| formula | system | functional | remark | ZPE contribution to the overall reaction energy, from the separated reactants to the product [eV] |
|---|---|---|---|---|
| Ru(0001)-(2×2)-O surface (0.25 ML, hcp sites) | reaction TiCl4 → TiCl3* + Cl* (dissociative adsorption), 1.01 nm² surface cell | r²SCAN+rVV10 | the product has a lower form | 0.02 |